DFT results

crystal, case, theory, remark, "log10(k/s⁻¹) of the lowest-barrier metal-to-metal H hop at 100 °C, q = -1", "log10(k/s⁻¹) of the lowest-barrier metal-to-metal H hop at 250 °C, q = -1", "log10(k/s⁻¹) of the lowest-barrier metal-to-metal H hop at 400 °C, q = -1"
H interstitial in amorphous In-Sn-O (In:Sn = 5:1), mean over sites, HSE06 + transition-state theory with r²SCAN prefactors, a learned potential made the glass; not checked against measurements; in r2SCAN it would probably ionise first at most sites; a larger cell would probably lower r2SCAN's barrier at some sites, 2.3, 5.6, 7.4